DFT results

Calculations on the initial uptake of Hf(NO3)4 with no inhibitor on native oxide on Co (wurtzite CoO(0001), 5.7 bridging OH nm⁻²) versus amorphous SiO₂ (4.1 OH nm⁻²) (precursor at 10 Pa) with transition-state theory on optB88-vdW//r2SCAN+rVV10 (no better than guessing on published processes) (remark: r2SCAN+rVV10 missed its lab check on sticking probabilities; first steps on ideal surfaces, not a film's selectivity; one patch of a glass that a learned potential made; the slab has a lower form; this approach missed its lab check on selectivity; this method nearly closes the oxide's gap; uptake on oxidised Co may be too high) yield a lg of the uptake rate on surface-oxidised Co relative to that on SiO₂, at 250 °C of 2.4 and a lg of the uptake rate on surface-oxidised Co relative to that on SiO₂, at 350 °C of 3.0.